First-principles data

LDA predicts that wurtzite Al0.75Sc0.25N with La on 8.33% of the cation sites ((0001) film at +3% biaxial strain, one quasi-random Al32Sc12La4N48 cell, single domain) (remark: the same calculation in r2SCAN+rVV10 missed its lab check) has an effective piezoelectric coefficient d33,f of a clamped film along the film normal of 22.42 pm/V. r²SCAN predicts that an O atom (bonded to 1 In and 2 Ga at 1.85 to 2.16 Å) in low-density non-crystalline InGaZnO4 (mass density 4.75 g/cm³) (pristine, quenched model 3) (remark: such values missed their lab check; a learned potential made the glass) has an electric quadrupole coupling constant C_Q of the O-17 nucleus of 4.94 MHz and an electric-field-gradient (EFG) asymmetry η of 0.68.